r²SCAN predicts that Zr4GaSiC2 (P-6m2) ((10-10) biaxial strain, ε = +1.2%) has a lattice parameter c of 13.98 Å, a mass density of 5.980 g/cm³, a mean NN distance of 2.457 Å, a shortest Zr nearest-neighbour distance of 2.290 Å, a distance from Zr to its farthest first-shell neighbor of 2.332 Å and a lattice strain Δd/d0 of the (10-10) planes of -0.713 %.

r²SCAN gives MgGeO3 (P21/m) (+3% uniaxial strain along [010]) a direction-averaged hole mass mh (harmonic mean) of 3.113 mₑ.

r²SCAN predicts that Ti4CN (I-4m2) has a N(E) within ~0.2 eV of EF of 0.482 states/eV per atom.

LDA gives rocksalt yttrium monoantimonide a ν_VRH of 0.263, a longitudinal sound velocity vl (polycrystalline) of 4.504 km s⁻¹, a transverse wave speed cT in a polycrystalline solid of 2.555 km s⁻¹ and an elastic Debye temperature θD of 279.1 K.